{"compound": "CuAu-ordered AlGaAs2", "method": "GGA-PBE", "a [Å]": 4.071, "c-axis length [Å]": 5.741}
{"compound": "SnSiGe2", "space_group": "P3m1", "method": "GGA-PBE", "a [Å]": 4.158, "c-axis length [Å]": 6.896, "ρ [g/cm3]": 4.696, "mean nearest-neighbor separation [Å]": 2.532, "minimum interatomic distance excluding H atoms [Å]": 2.504}
{"compound": "MgZn2O3", "space_group": "Imm2, no. 44", "system": "Ga substitutional on Zn, on 1 of 10 sublattice sites", "method": "GGA-PBE", "a [Å]": 3.289, "cell length b [Å]": 9.829, "c-axis length [Å]": 4.606, "⟨d⟩ from the doped site to its 4 NNs [Å]": 1.910, "volumetric strain based on volume per atom [%]": 0.810}
{"compound": "Mn2Co4TlGa", "space_group": "R-3m", "method": "GGA-PBE", "a [Å]": 4.145, "c-axis length [Å]": 20.64}
{"compound": "ScGe2SbS5", "space_group": "P3m1, no. 156", "method": "rVV10", "a [Å]": 3.863, "c-axis length [Å]": 15.47, "ρ [g/cm3]": 3.924, "mean nearest-neighbor separation [Å]": 2.657, "average spacing between adjacent layers [Å]": 15.47}
{"compound": "trigonal Te", "space_group": "P3121", "system": "As substituting for Te, 1 in 27", "method": "PBE+D3(BJ)", "a [Å]": 4.326, "c-axis length [Å]": 5.842, "⟨d⟩ from the doped site to its 2 NNs [Å]": 2.732, "volumetric strain based on volume per atom [%]": -1.583}
{"compound": "Si5GeN8", "space_group": "Pm", "system": "C substituting for N (site 1 of 8), 1 in 16", "method": "GGA-PBE", "a [Å]": 7.770, "cell length b [Å]": 2.949, "c-axis length [Å]": 7.804, "⟨d⟩ from the doped site to its 3 NNs [Å]": 1.845, "volumetric strain based on volume per atom [%]": 1.341}
{"compound": "PbGeSi10", "space_group": "P1, no. 1", "method": "GGA-PBEsol", "remark": "doubtful: the k-mesh, or the interpolation on it, may be too coarse", "a [Å]": 3.927, "cell length b [Å]": 7.872, "c-axis length [Å]": 8.805, "avg. distance from Pb to its 4 NNs [Å]": 2.582}
{"compound": "Ga4Te3S", "space_group": "P3m1", "system": "under -2% of biaxial strain in the (0001) plane", "method": "PBE+D3(BJ)", "a [Å]": 3.895, "c-axis length [Å]": 16.60}
{"compound": "TiVO4", "space_group": "Cmmm, no. 65", "method": "GGA-PBE", "a [Å]": 6.518, "cell length b [Å]": 6.578, "c-axis length [Å]": 2.906, "ρ [g/cm3]": 4.340, "mean nearest-neighbor separation [Å]": 1.937, "avg. distance from V to its 6 NNs [Å]": 1.940}
{"compound": "RuTeSe", "space_group": "Pmn2_1, no. 31", "system": "Bi substitutional on Se, on 1 of 8 sublattice sites", "method": "GGA-PBEsol", "a [Å]": 3.880, "cell length b [Å]": 6.218, "c-axis length [Å]": 5.137, "⟨d⟩ from the doped site to its 4 NNs [Å]": 2.697, "volumetric strain based on volume per atom [%]": 2.144}
{"compound": "chalcopyrite CuGaSe2", "system": "Al substitutional on Ga, on 1 of 8 sublattice sites", "method": "GGA-PBE", "a [Å]": 5.687, "c-axis length [Å]": 11.26, "⟨d⟩ from the doped site to its 4 NNs [Å]": 2.439, "volumetric strain based on volume per atom [%]": -0.320}